| Formula | System | Theory | Remark | Result |
|---|---|---|---|---|
| gas-phase reaction Ir(EtCp)(C2H4)2 → Ir(EtCp)(C2H4) + C2H4 | - | a collision-limit estimate on CCSD(T)//PBE0-D3(BJ) | not checked against measurements | log10 of the upper limit to the high-pressure-limit rate constant (s⁻¹) at 200 °C -3.2; log10 of the upper limit to the high-pressure-limit rate constant (s⁻¹) at 300 °C 0.7; log10 of the upper limit to the high-pressure-limit rate constant (s⁻¹) at 400 °C 3.3 |
| bare (-111) surface of monoclinic HfO2 | etch step CHF3(g) → CF2 (near the surface, with no covalent bond to it) + F (on 1 Hf) + H (on 1 O) (CHF3 breaking its C-F bond), 1.31 nm² cell | RPBE//r2SCAN+rVV10 | not checked against measurements | adsorption energy E_ads prior to reaction, with negative values for exothermic adsorption 0.12 eV; reaction energy relative to the separated reactants 0.84 eV |
| gaseous AlMe2(SiMe3) | name: dimethyl(trimethylsilyl)aluminium | ωB97M-V without VV10//ωB97X-D3(BJ) | not checked against measurements | electronic contribution to the mean static polarizability 18.4 Å3 |
| a-InGaZnO (In:Ga:Zn = 5:1:6) | Zn atom (bonded to 4 O at 1.92 to 2.06 Å), defect-free, quenched sample 3 | HSE06 on r2SCAN geometries | such values missed their lab check; a learned potential made the glass | ⁶⁷Zn quadrupolar coupling constant C_Q 24.3 MHz |